{"compound": "monoclinic NaPb2IO6", "space_group": "P21/c", "system": "(001) facet, Pb-terminated, with O beneath, from the bulk band edges", "method": "HSE06", "valence band maximum below the vacuum level [eV]": 6.28}
{"compound": "monoclinic Ag2HgGeTeS3", "space_group": "Cm", "system": "(110) facet, terminated by half a plane of Hg, with S beneath, from the bulk band edges", "method": "r2SCAN+rVV10", "valence band maximum below the vacuum level [eV]": 5.31}
{"compound": "alluaudite-type Na3In2(PO4)3", "system": "(100) facet, O-terminated, with 2 O beneath, from the bulk band edges", "method": "HSE06", "valence band maximum below the vacuum level [eV]": 8.85}
{"compound": "Ba2YWO6", "space_group": "C2/m", "system": "(010) surface, ending in YWO4 over O, from the bulk band edges", "method": "r2SCAN+U", "valence band maximum below the vacuum level [eV]": 3.34}
{"compound": "GaAl7O12", "space_group": "R-3", "system": "(01-12) surface, ending in half a plane of O over 4 O and 4 Al, from the bulk band edges", "method": "HSE06", "valence band maximum below the vacuum level [eV]": 9.54}
{"compound": "Cd4Te2SeS", "space_group": "I-42m", "system": "(001) surface, ending in half a plane of Cd over SeS, from the bulk band edges", "method": "r2SCAN+rVV10", "valence band maximum below the vacuum level [eV]": 5.52}
{"compound": "orthorhombic Cu2V2O7", "space_group": "Fdd2", "system": "(010) facet, O-terminated, with CuO beneath, from the bulk band edges", "method": "HSE06", "valence band maximum below the vacuum level [eV]": 7.97}
{"compound": "orthorhombic SrPbO3", "system": "(010) facet, terminated by half a plane of O, with Pb beneath, from the bulk band edges", "method": "HSE06", "valence band maximum below the vacuum level [eV]": 6.10}
{"compound": "rhombohedral CaGa2As2O7", "space_group": "R32", "system": "(10-14) facet, O-terminated, with Ga, O and O beneath, from the bulk band edges", "method": "HSE06", "valence band maximum below the vacuum level [eV]": 6.85}
{"compound": "orthorhombic Rb4P21I", "space_group": "Cmcm", "system": "(110) facet, terminated by half a plane of P, with I beneath, from the bulk band edges", "method": "r2SCAN+rVV10", "valence band maximum below the vacuum level [eV]": 4.88}
{"compound": "tetragonal Hg2SnSiP4", "space_group": "I-4", "system": "(110) facet, HgSiP2-terminated, with P beneath, from the bulk band edges", "method": "HSE06", "valence band maximum below the vacuum level [eV]": 5.61}
{"compound": "rhombohedral Al4C3", "system": "(10-11) facet, Al-terminated, with C, Al and C beneath, from the bulk band edges", "method": "r2SCAN", "valence band maximum below the vacuum level [eV]": 4.40}
{"compound": "monoclinic SrTa2O6", "space_group": "C2/m", "system": "(10-1) facet, O-terminated, with O and Ta beneath, from the bulk band edges", "method": "r2SCAN", "valence band maximum below the vacuum level [eV]": 7.35}
{"compound": "orthorhombic BaGeO3", "space_group": "P212121", "system": "(011) facet, BaO-terminated, with O beneath, from the bulk band edges", "method": "r2SCAN", "valence band maximum below the vacuum level [eV]": 5.52}
{"compound": "trigonal MgZnSe2", "space_group": "P3m1", "system": "(11-20) facet, MgZnSe2-terminated, with MgZnSe2 beneath, from the bulk band edges", "method": "r2SCAN+rVV10", "valence band maximum below the vacuum level [eV]": 6.16}
{"compound": "rhombohedral Ag3VSe3S", "space_group": "R3m", "system": "(02-21) facet, V-terminated, with S beneath, from the bulk band edges", "method": "HSE06", "valence band maximum below the vacuum level [eV]": 4.90}
{"compound": "triclinic C12H24Br2FeN24O6", "space_group": "P-1", "system": "(101) facet, H-terminated, with HBr (out of HNBr), C, CH, 2 N (out of HN2), 3 N (out of 4 N) and N beneath, from the bulk band edges", "method": "HSE06", "valence band maximum below the vacuum level [eV]": 5.97}
{"compound": "Ba2Cd(HPO4)2(H2PO4)2", "space_group": "P21/c", "system": "(011) surface, ending in BaHO2 over HO, from the bulk band edges", "method": "r2SCAN", "valence band maximum below the vacuum level [eV]": 6.92}
{"compound": "perovskite Mn2CrSbO6", "system": "(101) facet, O-terminated, with O, O and Mn2CrSb beneath, from the bulk band edges", "method": "HSE06", "valence band maximum below the vacuum level [eV]": 6.70}
{"compound": "orthorhombic Y2(CO3)2(C2O4)·2H2O", "space_group": "Cmcm", "system": "(010) facet, terminated by half a plane of O, with C beneath, from the bulk band edges", "method": "r2SCAN+rVV10", "valence band maximum below the vacuum level [eV]": 8.36}
{"compound": "monoclinic C5H3ClCuNS", "space_group": "P21/c", "system": "(10-1) facet, H-terminated, with SCl, H and C beneath, from the bulk band edges", "method": "r2SCAN+rVV10", "valence band maximum below the vacuum level [eV]": 4.61}
{"compound": "monoclinic LaAsO3", "space_group": "P21/m", "system": "(10-1) facet, As-terminated, with 2 O beneath, from the bulk band edges", "method": "r2SCAN", "valence band maximum below the vacuum level [eV]": 5.76}
{"compound": "inverse spinel NiGa2O4", "space_group": "P4122", "system": "(100) facet, terminated by half a plane of O, with half a plane of Ga2O2 and NiGa3O4 beneath, from the bulk band edges", "method": "r2SCAN+U", "valence band maximum below the vacuum level [eV]": 7.17}
{"compound": "orthorhombic CsCu2Br3", "space_group": "Cmcm", "system": "(110) facet, Br-terminated, with Cs beneath, from the bulk band edges", "method": "r2SCAN+rVV10", "valence band maximum below the vacuum level [eV]": 4.32}
{"compound": "cubic FeN", "space_group": "F-43m", "system": "(331) facet, terminated by half a plane of Fe, with half a plane of N and Fe beneath, from the bulk band edges", "method": "r2SCAN", "valence band maximum below the vacuum level [eV]": 4.22}
{"compound": "tetragonal Ag2CdSiTe4", "space_group": "I-42m", "system": "(112) facet, Te-terminated, with Ag2CdSi beneath, from the bulk band edges", "method": "r2SCAN+rVV10", "valence band maximum below the vacuum level [eV]": 5.83}
{"compound": "orthorhombic Ag2CdSiSe2S2", "space_group": "Fmm2", "system": "(010) facet, terminated by half a plane of Ag, with Se beneath, from the bulk band edges", "method": "HSE06", "valence band maximum below the vacuum level [eV]": 6.21}
{"compound": "monoclinic Ag2TeO4", "space_group": "C2/c", "system": "(10-2) facet, O-terminated, with O, O and 2 O beneath, from the bulk band edges", "method": "r2SCAN", "valence band maximum below the vacuum level [eV]": 6.58}
{"compound": "tetragonal SrMgAsF", "space_group": "P4/nmm", "system": "(101) facet, As-terminated, with MgF beneath, from the bulk band edges", "method": "r2SCAN", "valence band maximum below the vacuum level [eV]": 5.11}
{"compound": "Sr2HfGeO6", "space_group": "P4/mmm", "system": "(110) surface, ending in half a plane of O over Sr2HfGeO2, from the bulk band edges", "method": "HSE06", "valence band maximum below the vacuum level [eV]": 7.38}
{"compound": "tetragonal Ba2YCu3O6", "system": "(103) facet, O-terminated, with O and O beneath, from the bulk band edges", "method": "HSE06", "valence band maximum below the vacuum level [eV]": 5.35}
{"compound": "monoclinic CaNb2O3(PO4)2", "space_group": "C2/c", "system": "(100) facet, terminated by half a plane of CaO, with O beneath, from the bulk band edges", "method": "HSE06", "valence band maximum below the vacuum level [eV]": 7.35}